DFT results

- HfO₂(1̄11) (monoclinic, clean surface), one impact of a neutral 15 eV Ar atom, incident along the normal, on a line that passes 0.80 Å from O 1.2 Å below the top and 1.59 Å from Hf 1.2 Å below the top, slab at 0 K, at the moment of the greatest force on the projectile: RPBE on r2SCAN geometries (remark: not checked against measurements; one trajectory, not a mean) system potential energy measured from that of the unperturbed target and the free projectile 9.75 eV
- hydrolytic Si–F bond cleavage by aqueous acid (H₃O⁺) in the SiH₂(SiH₃)–F cluster model of halogen-etched Si, plus 3 explicit H2O, etchant conc. 1 M, proceeding associatively: ωB97M-V/C-PCM//B3LYP-D4 (remark: this method missed its lab check; no saddle was found, so a constrained structure stands in for it; probably too high, as the hydronium must stay beside the bond) ΔG of TS1 for Si-O bond formation at 25 °C with respect to the separate reactants 68.1 kJ/mol
- La₂Rh₂Cd (space group P4/mbm), r2SCAN-relaxed structure: r2SCAN with spin–orbit coupling areal ballistic conductance for transport normal to the (001) plane 0.361 ×10¹⁵ S/m², areal ballistic conductance for transport normal to the (100) plane 0.279 ×10¹⁵ S/m², areal ballistic conductance for transport normal to the (110) plane 0.267 ×10¹⁵ S/m², areal ballistic conductance for transport normal to the (101) plane 0.347 ×10¹⁵ S/m², areal ballistic conductance for transport normal to the (111) plane 0.337 ×10¹⁵ S/m²
- aqueous Ge–H oxidation of germanium, modeled as a GeH(GeH₃)₂-H cluster, with H₂O₂ as the oxidant, one-step oxidation pathway at c_etchant = 1 M, model with 3 additional explicit H₂O: r2SCAN-D4/SMD//B3LYP-D4 (remark: this method missed its lab check) Gibbs free energy of association of the separated reactants into the reactant complex at 25 °C 27.9 kJ/mol, transition-state free energy at 25 °C referenced to infinitely separated reactants (Ge–O and H–O bonds formed, Ge–H and O–O bonds broken, 4 H transferred) 85.6 kJ/mol, free energy of the product complex with respect to the isolated reactants at 25 °C -336.5 kJ/mol
- gaseous Ta(iPr)F4: PBE0-D3(BJ) Ta-C internuclear separation (center-ligand) 2.131 angstrom, shortest Ta-F bond in the coordination sphere of the central atom 1.857 angstrom, longest Ta–F coordination distance at the Ta center 1.879 angstrom, IAO partial charge of the central Ta atom 2.07 e, QTAIM charge on the central Ta 2.99 e
- amorphous In-Ga-Zn oxide (In:Ga:Zn = 1:1:2), O atom (bonded to 2 In, 1 Ga and 1 Zn; 3.67 Å from the defect) at interstitial H (charge +1; as a hydroxyl; nearest metals Ga at 2.4 Å, Ga at 2.6 Å, In at 2.8 Å, Zn at 3.1 Å and In at 3.3 Å): HSE06 on r2SCAN geometries (remark: such values missed their lab check; a learned potential made the glass) C_Q(¹⁷O) -2.17 MHz
- NbCl₅ adsorbed at the bare (110) facet of RuAl, non-dissociative adsorption, θ = 1.00 nm⁻²: r2SCAN+rVV10 (remark: this method missed its lab check; at best metastable, as a reacted form is lower in r2SCAN+rVV10) adsorbate binding energy Eb (more negative = stronger binding) -3.98 eV
- formation of GeF₂(SiH₃)₂ and H₂ from HF and GeHF(SiH₃)₂ in aqueous solution, 1 M in pure H2O, no dissociation, no explicit solvent waters: r2SCAN-D4/SMD//B3LYP-D4 (remark: checked against only a few measurements; the continuum hydrates HF too weakly) Gibbs free energy of reaction at 25 °C -49.5 kJ/mol
- splitting of chemisorbed CH₃CNCH₃ into adsorbed CH₃CNCH₂ and a hydrogen adatom on Al-terminated θ-CuAl₂(001): harmonic transition-state theory on optB88-vdW//rev-vdW-DF2 (remark: the same calculation in rev-vdW-DF2 missed its lab check on barriers) log10 kf(200 °C) in s⁻¹ 4.8, log10 kf(300 °C) in s⁻¹ 6.1, log10 kf(400 °C) in s⁻¹ 7.0, log10 of the reverse rate constant in s⁻¹ at 300 °C, per site at unit coverages 7.8
- clean Mo(110), Cl atom (bonded to 3 Mo of the surface; one of 4 alike) of reacted MoCl5 (split into ClMo (on Mo) and 4 × Cl (on Mo)), coverage 0.89 × 10¹⁴ cm⁻²: r2SCAN ΔSCF on r2SCAN+rVV10 geometries (remark: its lab check passed, but had no case like this; other products may be lower) Cl 2p3/2 BE (vs. EF, one-point calibration to experiment) 199.36 eV
- gas-phase reaction MoBr4 → MoBr3 + Br: optB88-vdW//PBE0-D3(BJ) (remark: not checked against measurements) enthalpy change for the reaction at 298 K 306.7 kJ/mol
- Rb–W pair (neutral atoms, isolated), unrestricted formalism, lowest electronic state obtained: scalar-relativistic ωB97M-V (remark: unlike r2SCAN's) number of unpaired electrons (nα − nβ) at r = 0.35 Å 1, number of unpaired electrons (nα − nβ) at r = 1.8 Å 3